Simulation summary

HfMo₃N₄ (space group C2/m, #12), -3% uniaxial strain along [001] by GGA-PBEsol → density of states within about 0.2 eV of the Fermi level 0.357 states/eV per atom, energy relative to the unstrained cell 13.16 meV/atom, uniaxial stress, positive in tension -14.09 GPa
Cu₃Ag₃In₂ (space group R3̄m, #166) by r²SCAN (remark: doubtful: the k-mesh, or the interpolation on it, may be too coarse) → density of states within about 0.2 eV of the Fermi level 0.295 states/eV per atom
La₄PtPS₂ (space group P2/m, #10) by GGA-PBEsol → density of states within about 0.2 eV of the Fermi level 0.627 states/eV per atom
NbV2Si (space group Ama2) by r2SCAN+D3(BJ) → density of states within about 0.2 eV of the Fermi level 1.140 states/eV per atom
Ni2RhAl4 (space group R-3m), on the lattice of Ir2RhAl4 by HSE06 → density of states within about 0.2 eV of the Fermi level 0.194 states/eV per atom
Mo₃Rh (space group Pm3̄n, #223) by HSE06 → density of states within about 0.2 eV of the Fermi level 0.742 states/eV per atom
TiW₂S₂Se₄ (space group P3m1, #156) by vdW-DF3-opt1 → density of states within about 0.2 eV of the Fermi level 0.283 states/eV per atom
MnBGe (space group P2₁/m, #11) by LDA → density of states within about 0.2 eV of the Fermi level 0.262 states/eV per atom